{"formula": "gas-phase reaction NbF5(NHMe2) → NbF5 + HNMe2", "xc": "r2SCAN-D4//PBE0-D3(BJ)", "remark": "not checked against measurements", "bond dissociation enthalpy (BDE) at 298 K [kJ mol⁻¹]": 129.6}
{"formula": "Ti adatom on the Si-terminated C54 TiSi2(111) surface", "case": "top atoms shifted to the lowest form found in the cut's own cell, with a the shortest axis and c the longest", "xc": "DFT-r2SCAN", "remark": "not checked against measurements; a lower path may exist; the path runs obliquely to this direction", "Vineyard attempt frequency across [-110] [THz]": 16, "TS imaginary frequency, magnitude, across [-110] [THz]": 3.5}
{"formula": "the reaction CC(O)O* → CO2* + C* on Ir(211)", "xc": "RPBE//rev-vdW-DF2", "remark": "not checked against measurements", "ΔE_r (each adsorbed species calculated separately) [eV]": -0.29}
{"formula": "wz-AlN:Mg,Zr with 8.33% Mg and 8.33% Zr as percentages of all cation sites", "case": "(0001) film at +1% biaxial strain, one quasi-random Al40Mg4Zr4N48 cell, single domain", "xc": "DFT-r2SCAN", "remark": "not checked against measurements", "C11 [GPa]": 338, "C12 [GPa]": 127, "C13 [GPa]": 112, "C33 [GPa]": 277, "C44 [GPa]": 113}
{"formula": "amorphous SiO2 with 1.4 free OH groups per nm²", "case": "one impact of a neutral 5 eV H atom, incident along the normal, aimed at a point 0.1 Å from the highest Si atom, on a line that passes 1.28 Å from O at the top and 1.96 Å from H 0.1 Å above the top, slab at 0 K, depths below the host's highest atom, negative above it", "xc": "r2SCAN molecular dynamics", "remark": "one trajectory, not a mean; a learned potential made the glass", "projectile depth after 13 fs [Å]": -0.73, "projectile depth after 15.2 fs [Å]": -1.26, "projectile depth after 17.3 fs [Å]": -1.80}
{"formula": "gas-phase reaction TaCl4(OCH2CF3) → TaCl4 + OCH2CF3", "xc": "ωB97M(2)//PBE0-D3(BJ)", "remark": "not checked against measurements", "bond dissociation enthalpy (BDE) at 298 K [kJ mol⁻¹]": 393.2}
{"formula": "gas-phase reaction Ru(hfac)3 → Ru(hfac)2 + hfac", "case": "hfac: hexafluoroacetylacetonato", "xc": "PBE0-D3(BJ)", "shortest Ru–O bond distance to the departing ligand in the reactant [Å]": 1.987, "longest ruthenium-oxygen distance to the departing ligand in the reactant [Å]": 2.009, "Σ(Wiberg-Mayer bond orders) to the leaving ligand": 0.90, "net charge on the dissociating ligand in the undissociated reactant from Bader analysis [e]": -0.58, "electronic dissociation energy with fragments kept at their geometries in the reactant [kJ mol⁻¹]": 480}
{"formula": "amorphous oxide with a metal composition of In:Ga:Zn = 10:1:1", "case": "O atom (neighbours Zn at 1.91 Å (which has 4 O), In at 2.04 Å (5 O), In at 2.10 Å (5 O); 3.45 Å from the defect) at an O vacancy holding one H (charge -1; as H on metal; the missing O was bonded to 2 In and 1 Ga; nearest metals Ga at 2.0 Å, In at 2.7 Å, In at 3.0 Å, In at 3.1 Å and In at 3.4 Å)", "xc": "HSE06 on r2SCAN geometries", "remark": "such values missed their lab check; a learned potential made the glass; it may ionize in a larger cell; metals trap two of the electrons, and in HSE06 such forms are almost never as stable as charge +1; includes a lasting rearrangement of the glass", "C_Q(¹⁷O) [MHz]": 5.59, "electric field gradient asymmetry parameter": 0.45}
{"formula": "gaseous O2", "case": "name: oxygen", "xc": "r2SCAN-D4//ωB97X-D3(BJ)", "remark": "the singlet is spin-contaminated, so the true gap is probably about twice this", "electronic energy of the singlet state with respect to the triplet state [eV]": 0.50}
{"formula": "bare W(110)", "case": "H2O adsorbed on a full inhibitor layer of methoxytrimethylsilane (bound by SiMe3(OMe) → SiC4H11O* + ½ H2; 2.7 per nm²), 1.48 nm² cell, gas at 10 Pa", "xc": "transition-state theory on rev-vdW-DF2//r2SCAN+rVV10", "remark": "r2SCAN+rVV10 missed its lab check on layers' densities and losses; some of the layer's molecules broke further as it was packed", "common logarithm of the fraction of sites occupied by the intact molecule at equilibrium at 250 °C, disregarding reactions": -8.9}
{"formula": "clean Ru(0001)", "case": "reaction Ru(chd)(CO)3 → Ru(chd)(CO)2* + CO* (Ru(chd)(CO)3 = tricarbonyl(1,3-cyclohexadiene)ruthenium) at a full inhibitor layer of pyridine (bound by pyridine → pyridine*; 2.5 per nm²), 1.57 nm² cell", "xc": "rev-vdW-DF2//r2SCAN+rVV10", "remark": "not checked against measurements; the inhibitors move aside, over an unknown barrier", "energy change of reaction from isolated reactants to adsorbed products [eV]": -1.88}
{"formula": "β-Ga2O3", "sg": "C2/m", "case": "N on O's site, charge 0, spin 1/2, on the O site with 3 Ga at a mean 1.87 Å, about Cs symmetry, nucleus: O with 3 Ga at 1.84 to 1.95 Å, 2.99 Å from the atom with the most spin, mean of 2 alike", "xc": "r2SCAN on HSE06 geometries", "¹⁷O quadrupolar coupling constant C_Q [MHz]": 5.07, "spin density integrated over the atom's Voronoi cell [electrons]": 0.011}
{"formula": "interstitial O in amorphous In-Ga-Zn oxide (In:Ga:Zn = 2:1:1)", "case": "at a site where it rests at charge 0 as a peroxide ion, with O bonded to In at 2.25 Å, In at 2.27 Å, In at 2.28 Å, and O bonded to In at 2.15 Å, In at 2.59 Å, Fermi level at the conduction band minimum, against ½O2", "xc": "DD-PBE0", "remark": "a learned potential made the glass; not checked against measurements, and a related check on crystals missed; one site in one model", "E_f (q = 0) [eV]": 1.14, "E_f (q = -2) [eV]": -2.11}
{"formula": "a regular O atom near the interface of amorphous Al2O3 on amorphous In3GaZn2O8", "case": "5.2 Å into the amorphous Al2O3 from interface 2, total charge +1, reaction: O-H → H on another O, sought towards the channel's middle", "xc": "DFT-HSE06", "remark": "one path at one site in one model; not checked against measurements", "activation barrier in the forward direction [eV]": 0.11, "reverse energy barrier [eV]": 0.14, "reaction energy [eV]": -0.03}
{"formula": "gaseous Ni(OAc)", "case": "name: (acetato)nickel", "xc": "B2GP-PLYP-D3(BJ)//ωB97X-D3(BJ)", "remark": "not checked against measurements", "VIE [eV]": 8.57, "adiabatic ionization potential [eV]": 8.39}
{"formula": "CuInP2S6 monolayer (CuInP2S6-type)", "case": "at +2% biaxial strain, relaxed from a polar start, dipole pointing up", "xc": "r2SCAN+rVV10", "remark": "this method missed its lab check", "height of the mobile cation above the layer's middle [Å]": 1.355}